{"formula": "ordered Cd₀.₅Hg₀.₅As₂", "sg": "F222", "xc": "PBEsol+D3", "remark": "doubtful: it includes the strain energy of another functional's geometry", "ΔE_mix vs. I4122 CdAs₂ and I4122 HgAs₂ [meV/atom]": 4.764}
{"formula": "ordered Cd₀.₇₅Hg₀.₂₅As₂", "sg": "C222", "xc": "HSE06", "remark": "doubtful: it includes the strain energy of another functional's geometry", "ΔE_mix vs. I4122 CdAs₂ and I4122 HgAs₂ [meV/atom]": 2.040}